Calculated properties

| formula | method | result |
|---|---|---|
| vertical PtSTe/PtS2 heterostructure of monolayers | r2SCAN+rVV10 | interlayer adhesion energy 15.3 meV Å⁻²; interlayer distance d 3.55 angstrom; interface dipole -0.317 eV |
| Pnma BeAl2O4(100) on I-42d ZnCN2(100) | r2SCAN+rVV10 | interfacial work of separation 1.57 J/m^2; shortest interatomic distance across the interface 1.94 angstrom; interface dipole 0.133 eV |
| Fd-3m MgAl2O4(110) on Fd-3m ZnAl2O4(110) | r2SCAN+rVV10 | interfacial work of separation 4.82 J/m^2; shortest interatomic distance across the interface 1.91 angstrom; interface dipole -1.06 eV |
| F-43m ZnS(110) on Pnma Ca2GeO4(010) | r2SCAN+rVV10 with HSE06 band edges | band offset VBM(film) − VBM(substrate) 1.80 eV; band offset CBM(film) − CBM(substrate) -0.247 eV |